DFT results

1. Al6 Re1 [Cmcm, orthorhombic], complex of the N interstitial and a vacancy on the Al sublattice, vacancy on the 8f Al site, in another hole beside the vacant site: LAK + defect scattering theory (remark: not checked against measurements; only the initial slope, as a whole at.% may add far less) direction-averaged residual resistivity per atomic percent in the dilute limit 99.3 μΩ cm per at.%
2. Pt2 Si1 [I4/mmm, tetragonal], complex of the O interstitial and a vacancy on the Si sublattice, in a hole beside the vacant site: PBEsol + defect scattering theory (remark: not checked against measurements) direction-averaged residual resistivity per atomic percent in the dilute limit 24.3 μΩ cm per at.%